Computed values

[one-shot HSE06 on r2SCAN+rVV10 orbitals and geometries] polar o-phase (Pca21) ZrO2 (011) film with 10 layers of metal ions and vacuum on both sides, polar axis c, bare (remark: not checked against measurements; includes the effect of the field from its faces' net charge; it may have no barrier to the lower form; only metastable): surface excess energy per unit area relative to the parent crystal, averaged over both sides = 1.726 J m-2, relative energy with the bulk monoclinic (P21/c) phase set to zero = 470.0 meV per cation